YScO3 (No. 73), Zr(Sc), growth environment most conducive to this defect, lattice site 8c (0.46, 0, 0.25)
functional: r2SCAN with HSE06 band edges
E_f(q = +1, E_F = E_VBM): -4.41 eV
E_f(q = -1, E_F = E_VBM): 5.49 eV
E_f(q = -2, E_F = E_VBM): 10.81 eV
E_f(q = -3, E_F = E_VBM): 16.33 eV

V2Fe3Ge2 (R3m), (01-12) surface, ending in Fe over 2 Ge, from the bulk band edges
functional: r2SCAN
electron affinity: 4.1 eV

Li6Nb2O7 (2 1 2) surface (No. 2), terminated by Li over LiNbO
functional: r2SCAN
calculated surface electronic gap: 0.00 eV

Bi14O16(SeO4)5 (No. 5), Sn(Bi), 4c position, (x, y, z) = (0.24, 0, 0.82), μ_i fixed by equilibrium with the crystal's decomposition products
functional: r2SCAN with HSE06 band edges
formation energy (E_F = E_g/2): 1.16 eV

TmFe4B (P6/mmm), (10-11) surface, ending in half a plane of Tm over Fe
functional: r2SCAN
E_surf: 2.3 J/m2

TiTa3O6 (21-34) surface (No. 148), terminated by TiTa3O6 over TiTa3O6
functional: r2SCAN+U
work function Φ: 3.1 eV

Mg2GaPN4 (No. 31), N(Ga)
functional: r2SCAN with HSE06 band edges
ε(2+/+) − E_v: 0.77 eV
E_c − ε(2+/+): 3.28 eV
ε(+/0) − E_v: 0.92 eV
donor ionization energy (+/0): 3.13 eV
acceptor ionization energy (0/-): 2.13 eV
E_c − ε(0/-): 1.92 eV

Sr2CaO3 (10-12) surface (No. 164), terminated by Sr2CaO3 over Sr2CaO3
functional: r2SCAN
outward displacement of the outermost O atoms relative to the slab centre: -0.08 Å
outward displacement of the outermost Sr atoms relative to the slab centre: 0.03 Å
outward displacement of the outermost Ca atoms relative to the slab centre: -0.15 Å